crystal & symmetry & case & theory & remark & result \\
\hline
AgBSe$_2$ & - & slab model of the (110) surface, thickness ≈ 8 Å, indices referred to the ordered cell & HSE06 & - & E$_{vac}$ − E$_{VBM}$ 5.93 eV \\
cubic AuNb$_6$Ru & Pm$\bar{3}$ & Ru-site Ag (Ag$_\text{Ru}$), 1 of 4 replaced & HSE06 & - & mean density of states in a window of roughly ±0.4 eV centred on E$_F$ 0.695 states/eV per atom \\
tetragonal AlCNb & P4/nmm & - & BLYP & doubtful: it includes the strain energy of another functional's geometry & ΔE$_f$ -0.29 eV per atom \\
tetragonal BaBi$_2$Zn$_2$ & I4/mmm & (100) face, slab thickness = 10.0 Å & r2SCAN & - & mean NN distance 2.864 Å; film thickness (nucleus to nucleus) 7.790 Å; minimum interatomic distance 2.455 Å \\
trigonal As$_4$Au$_2$Ba$_3$Zn$_2$ & P$\bar{3}$m1 & neutral vacancy on the As sublattice (V$_\text{As}$) (3-fold site), relative to the pure elements, supercell of 33 atoms & r2SCAN & doubtful & formation energy E$_f$ 2.90 eV \\
CsScS2 & R3m & (11-20) surface, 9.6 Å film & HISS & - & E$_{vac}$ − E$_{VBM}$ 4.61 eV \\
tetragonal Cl$_2$Cu$_2$O$_5$Te$_2$ & P$\bar{4}$ & Cl-site Br (Br$_\text{Cl}$), 1 of 8 replaced & PBEsol & not the ground state & energy of substitution 0.25 eV \\
cubic PoY & Fm$\bar{3}$m & (001) face, slab thickness = 15.6 Å & r2SCAN & - & surface energy per unit area 0.12 J/m^2 \\
monoclinic BN$_2$Zr$_4$ & P2$_1$/m & neutral N interstitial (N$_\text{i}$), relative to the pure elements, supercell of 28 atoms & r2SCAN+D3(BJ)-ATM+SOC & doubtful: it includes the strain energy of another functional's geometry & formation energy E$_f$ -2.83 eV \\
wurtzite MgSe & P63mc & Hf substituting for Mg, 1 in 24 & HSE06 & doubtful: it includes the strain energy of another functional's geometry & energy of substitution 3.08 eV \\
In2GaAs2Sb & P-3m1 & (10-10) surface, 13.6 Å film & vdW-DF2 & - & mean density of states in a window of roughly ±0.2 eV centred on E$_F$ 0.559 states/eV per atom \\
monoclinic CaF$_5$Pd & C2/c & F-site O (O$_\text{F}$) (site 1 of 3), 3.33% O doping & LDA & doubtful: a missing or small moment may come from starting with too little spin, or none & total magnetic moment per cell 1 Bohr magnetons; maximum local spin moment 0.299 Bohr magnetons \\
Ti3V3Pt2 & R32 & - & MACE-MPA-0 (machine-learned potential) & - & cell volume per atom 15.0 Å³ per atom \\
LaIn2BiSe4 & P2/m & As substituting for Se (next to 2 Bi, 3 In and 1 La), 1 in 16 & PBEsol & - & energy of substitution 1.09 eV \\
orthorhombic Nb$_7$NiZr & Imm2 & - & PBEsol & - & cell volume per atom 17.2 Å³ per atom \\
orthorhombic CoFe$_4$Mn$_3$ & Pmm2 & - & PBEsol+DMFT & - & largest long-lived d-shell local moment in the paramagnetic state 0.408 Bohr magnetons; largest instantaneous d-electron local moment 2.059 Bohr magnetons; quasiparticle mass enhancement 1.530 \\